| formula | symmetry | method | remark | bulk modulus [GPa] |
|---|---|---|---|---|
| Fe2MnPd | Cmmm | PET-OMat-S (machine-learned potential) | not the ground state | 106 |
| Be2SnPbPAs3 | P1 | MACE-MPA-0 (machine-learned potential) | - | 68 |
| GaAl2As3 | C2221 | r2SCAN | - | 75 |
| Sr2CN2O | R-3m | MACE-MPA-0 (machine-learned potential) | - | 67 |
| Ba6Bi2SbBr3 | C2/m | PBEsol | - | 22 |
| CoNi7 | Fm-3m | EAM (force field) | - | 180 |
| Ta3Cd | Cmmm | r2SCAN | - | 162 |
| Sc2CuAl | Amm2 | PET-OMAD-S (machine-learned potential) | - | 78 |
| Hg2Cu3S3Te2 | R3m | MACE-MPA-0 (machine-learned potential) | - | 49 |
| In3Ga2Al2P7 | I-4m2 | GFN1-xTB (tight binding) | - | 71 |
| In3P2As | P-3m1 | GFN1-xTB (tight binding) | - | 97 |
| MgRhSb | F-43m | LDA | - | 115 |
| YLuHgO2 | I4mm | PBEsol | - | 85 |
| In2TlAl2Sb5 | Imm2 | LDA | - | 48 |
| Ga5As4P | Imm2 | PBEsol | - | 72 |
| TaPt3 | Pm-3m | HSE12 | - | 293 |